Si0.5Ge0.5(100) with OH on the Si atom and H on the Ge atom of every dimer, alternating sides along the row, band of the O-H stretch of OH bonded to Si (3 modes per cell) at the reacting site before the step O-H* + HfCl4 → O-HfCl3* + HCl, simulation cell of 1.2 nm² by r²SCAN+rVV10 (remark: one random arrangement of the alloy) -> intensity-weighted centroid of the harmonic frequencies 3800 cm^-1, anharmonic frequency (Morse estimate) 3611 cm^-1, harmonic freq. (deuterated, H → D) 2767 cm^-1
Mo(110), with half a layer of O in threefold hollows (2×1), one impact of a neutral 25 eV Xe atom, incident along the normal, on a line that passes 0.97 Å from Mo 0.1 Å below the top and 1.70 Å from Mo at the top, slab at 0 K by r²SCAN molecular dynamics (remark: not checked against measurements; one trajectory, not a mean) -> count of broken slab bonds among the remaining atoms after relaxation 1, newly formed bond count in the slab among the atoms that remain, after relaxation 1
CoSi in P2_13, unsupported (110) film with a thickness of 0.62 nm, made, 12-layer slab, both surfaces Si-terminated, cut 0.58 Å above the underlying Co/Si layer, ordered O overlayer at 3.7 atoms/nm² on the upper surface only by r²SCAN (remark: magnetic here, unlike the bulk, perhaps spuriously) -> z(O) − z(highest film atom) 0.93 angstrom, d_min(O_ads–Si) 1.59 angstrom, d_min(O_ads–Co) 1.95 angstrom
Ru in P63/mmc, cleavage through a sheet of Co on Ru sites in the (0001) plane, 5.26 Co per nm² or 1 per 3 primitive cells of the plane, neutral cell, cut between atomic planes 2.13 Å apart by r²SCAN -> max. atomic magnetic moment (rigid opening displacement δ = 2.2 Å) 2.03 Bohr magnetons, maximum local magnetic moment at large rigid separation 2.02 Bohr magnetons
amorphous Si3N4 with NH2 and NH surface densities of 4.3 and 4.3 nm⁻², etch step (*N)2SiF2 + HF(g) → (*N)SiF3 + *NH (HF breaking the Si-N back bond; once the site has reacted with 1 HF), fourfold-coordinated Si, initially 1.59/1.61 Å from its F neighbors and 1.73/1.75 Å from its N neighbors, 1.73 Å bond dissociates, 1.16 nm² simulation cell by rev-vdW-DF2//r²SCAN+rVV10 (remark: not checked against measurements; a proton is already shared or passed in the adsorbed state; one patch of a glass that a learned potential made; one site of one small amorphous model; the surface is metastable, as it has a lower form) -> E_ads = E(surface + reactant) − E(surface) − E(reactant) -0.72 eV
4H-SiC in P6_3mc, La_Si center, 4H, Si(k) site, neutral charge state, 1 unpaired electron by GGA-PBEsol (remark: from a small supercell, whose images affect the defect strongly) -> d(La–C) to the closest C atom 2.27 angstrom, 2nd to 4th shortest La–C interatomic distance 2.30 angstrom
GaAs in F-43m, vacancy on the Ga sublattice at the As core of the vacancy-type Frank partial, b = 1/3⟨111⟩, line direction ⟨110⟩, stacking fault on (111), lowest-energy core structure found, one defect per 16.0 Å of dislocation line by HSE06 on r²SCAN geometries (remark: the same calculation in r2SCAN missed its lab check in Si; includes the potential of a charged line, which depends on the cell; may include the metastable core's own relaxation) -> segregation energy from the bulk (charge state -2) to the dislocation core (charge state -1), Fermi level at mid-gap, sign chosen so that positive means attraction 2.81 eV, binding energy to the dislocation in charge state -1 (positive = attractive) 3.09 eV, binding energy to the dislocation in charge state -3 (positive = attractive) 1.93 eV
Si, Mn_i-Au_Si associate, charge 0, spin 2, about Cs symmetry, nucleus: Mn with 9 Si at 2.50 to 2.77 Å and 1 Au at 2.54 Å, part of the defect and with the most spin by HSE (remark: transition-metal guests' couplings missed their lab check; sensitive to the k-mesh; rough, as it's sensitive to the k-mesh; the orbital term is left out, and may be large) -> ⁵⁵Mn isotropic hyperfine coupling constant -58.3 MHz, dipolar part T of the ⁵⁵Mn hyperfine interaction (A∥ = a_iso + 2T) 2.33 MHz
extra N atom at an interstitial site near the SiO2/Si3N4 interface, in a-Si3N4, 1.3 Å from interface 1, bonded to 1 N + 1 Si for q = +1 and 1 N + 2 Si for q = -1 by HSE (remark: one site in one model; the glass itself may hold the carrier; this method missed its lab check) -> (+1/0) charge transition level above the VBM of amorphous Si3N4 0.70 eV, separation between the amorphous Si3N4 conduction-band edge and the +1/0 trap level, EC − Et 3.74 eV, (+1/0) charge transition level above the VBM of amorphous SiO2 3.12 eV, separation between the amorphous SiO2 conduction-band edge and the +1/0 trap level, EC − Et 4.35 eV
unsupported 5-cation-layer (111) slab cleaved from ferroelectric o-Hf0.5Zr0.5O2 (Pca21), [001] polar axis, layer-by-layer Hf/Zr ordering, biaxial strain ε = -1.5%, adsorbate-free by LDA on r²SCAN+rVV10 geometries (remark: not checked against measurements; it may have no barrier to the lower form; only metastable) -> vacuum level difference between the polar faces (positive minus negative) -1.98 eV
aqueous-phase Ge–F scission of Ge(OH)3-F by the HF2⁻ ion, 3 extra explicit H2O, [etchant] = 1 M, associative pathway by r²SCAN-D4/SMD//B3LYP-D4 (remark: this method missed its lab check; the change with temperature is unreliable) -> common logarithm of the transition-state theory (TST) rate per bond per second in 1 molar etchant at 80 °C 9.1
adsorbate-free wurtzite-structure ZnO(10-10), ordered monolayer of the carboxylic acid C11H5F17O2 (R-COOH → RCOO* + H*, R = 1H,1H,2H,2H-perfluorodecyl, H* on a surface anion), 1.99 molecules/nm², 1 per cell by optB88-vdW on rev-vdW-DF2 geometries (remark: this kind of calculation missed its lab check; such changes were mostly too negative) -> Φ_coated − Φ_uncoated (step in E_vac at zero band bending) -0.35 eV
amorphous Al2O3 with 7.2 OH per nm², etch step *Al + *OH + HI(g) → *Al-I + H2O(g) (HI turning OH into H2O), 1.11 nm² cell by RPBE//r²SCAN+rVV10 (remark: not checked against measurements; a higher saddle may lie on the way; a lower path may exist; one patch of a glass that a learned potential made; other bonds change too; the saddle covers only a later part of the step; the surface is metastable, as it has a lower form) -> Ea from the adsorbed state 0.01 eV, transition-state energy vs. reactants at infinite separation 0.08 eV
F-for-O substitution in amorphous HfO2 and amorphous SiO2 sandwiched between TiN(001) electrodes with 1.7 extra O per nm², 5.4 Å from the electrode's outer plane at interface 1 (with the amorphous HfO2), in the amorphous HfO2, at a site bonded to 4 Hf, 8.6×10¹³ per cm² by r²SCAN (remark: one site in one model; includes another atom's leaving its site; includes a wider rearrangement of the stack; not checked against measurements) -> formation energy at the Fermi energy of the electrode, using F2 and O2 molecules as chemical potential references -0.26 eV
product complex of the gas-phase ligand exchange Ir(acac)(cod) + SiH3N(CH3)2 → Ir(N(CH3)2)(cod) + SiH3OC(CH3)(CHC(CH3)(O)), singlet; acac: acetylacetonate, cod: 1,5-cyclooctadiene by r²SCAN-D4//ωB97X-D3(BJ) (remark: not checked against measurements) -> enthalpy relative to the separated reactants at 298 K -43.9 kJ/mol
amorphous multicomponent oxide with In, Ga and Zn cations in a mole ratio of 2:3:1, In atom (neighbours O at 2.05, 2.07, 2.18 and 2.29 Å; nearest metal Zn at 3.18 Å; 2.23 Å from the defect) with the most spin in its sphere at an O vacancy with one H 3.4 Å away (charge 0; as H on metal; the missing O was bonded to 2 In and 2 Ga; the metals nearest to the vacant site are In at 2.2 Å, In at 2.3 Å, Zn at 2.4 Å, In at 2.7 Å and Ga at 3.2 Å) by HSE06 on r²SCAN geometries (remark: a learned potential made the glass; this form is never the stable one in HSE06) -> spin-up minus spin-down s-electron count in the atomic PAW sphere 0.094 electrons, p-orbital spin population in the atom's PAW sphere 0.049 electrons, on-site d spin population (PAW sphere) 0.003 electrons
interstitial H in amorphous In-Ga-Zn oxide (In:Ga:Zn = 5:1:6), charge +1, as a hydroxyl whose O is bonded to In at 2.23 Å, In at 2.30 Å, In at 2.48 Å, with the next O 2.02 Å from H by r²SCAN (remark: a learned potential made the glass; this method's wavenumbers just missed their lab check) -> harmonic O–H bond-stretching wavenumber 3585 cm^-1, bond length d(O-H) 0.974 angstrom, Bader charge on H 0.58 e
amorphous SiOCN with 11% H (modelled as Si40O40N18C10H14), reaction Si-N + CH3OH → Si-OCH3 + H-N of one molecule with one Si-N bond, at one 1.74 Å bond picked for a low transition state, with the attacked Si bonded to 1 O and 3 N, and the leaving N to 3 Si at angles of 110° and 115° to the bond by r²SCAN+rVV10 (remark: not checked against measurements; the glass is a bond-switching model) -> reactant complex energy with respect to the isolated molecule and the empty glass -0.80 eV
dangling bond of O3≡Si• type near the SiO2/Si0.75Ge0.25(110) interface (Si0.75Ge0.25 strained to Si), 4.3 Å into the amorphous SiO2 from interface 2, total charge 0, reaction: Si• + H2O → Si-OH + H by r²SCAN+rVV10 (remark: one path at one site in one model; an end point may not be fully relaxed; r2SCAN's zero-point terms may not suit the hybrids; not checked against measurements) -> ETS relative to neutral DB + H2O(g) -0.20 eV
(001)-oriented monoclinic HfO2 after surface hydroxylation (7.6 × 10¹⁴ OH/cm² in bridging sites), surface Hf atom (bonded to 6 O, and to Br of the adsorbate; 1.1 Å below the adsorbate-free surface's top heavy atom) beside reacted HBr (split into Br (on Hf) and H (on O)), 0.95 nm⁻² coverage by r²SCAN+rVV10 (remark: other products may be lower) -> length of the shortest hafnium–oxygen bond 2.06 angstrom, largest bond length d(Hf–O) 2.25 angstrom, distance from surface Hf to the bonded Br atom of the adsorbate 2.81 angstrom
interstitial O near the interface of SiO2 on the polar faces of 4H-SiC (model 3), 0.1 Å into the 4H-SiC from interface 1, the Si face, (0001), of 4H-SiC against SiO2, bonded to 1 C + 1 Si at charge 0 by HSE (remark: one site in one model; shallow levels aren't counted) -> lowest-energy charge state throughout the 4H-SiC gap 0.00 e
Al0.25Ga0.75N grown pseudomorphically on GaN(0001), N atom (bonded to 4 Ga at 1.86 to 2.01 Å; 3.2 Å from the defect's centre; 6.1 Å into the GaN from the interface at the N face (000-1) of GaN) at an N vacancy (charge +3; 6.2 Å into the GaN from the interface at the N face (000-1) of GaN) in a stack by PBEsol ΔSCF on HSE06 geometries (remark: atoms' shifts narrowly missed their lab check; one small model of the interface; the alloy is an ordered stand-in) -> N 1s CLS vs. the same atom with the defect absent 1.14 eV, N 1s core-level shift in the initial-state approximation, with respect to the same atom in the absence of the defect 1.27 eV, N 1s ΔBE, final-state part (with defect minus without, same atom) -0.13 eV
amorphous In-Ga-Zn oxide (In:Ga:Zn = 1:1:2), In atom (with a share of the trapped electrons; neighbours O at 2.09, 2.23, 2.23 and 2.42 Å; nearest metal Zn at 2.74 Å; 4.04 Å from the defect) at interstitial H (charge -1; as a hydroxyl; nearest metals Zn at 2.2 Å, In at 2.4 Å, Zn at 2.4 Å, Zn at 2.7 Å and Zn at 3.0 Å) by HSE06 ΔSCF on r²SCAN geometries (remark: not checked against measurements; a learned potential made the glass; it may ionize in a larger cell; metals trap two of the electrons, and in HSE06 such forms are almost never as stable as charge +1; without the cell's charged background, about 0.2 eV higher per unit of positive charge) -> In 3d core-level binding energy shift relative to the In average in the defect-free film -0.82 eV
near-interface O vacancy in a-SiO2/β-Ga2O3(-201), 1.0 Å into the β-Ga2O3 from interface 1, at a site bonded to 3 Ga + 1 Si by HSE (remark: one site in one model; shallow levels aren't counted) -> preferred charge state for Fermi level at VBM (β-Ga2O3) 2 e, ground-state charge q at the n-type limit (EF = CBM) of β-Ga2O3 0.00 e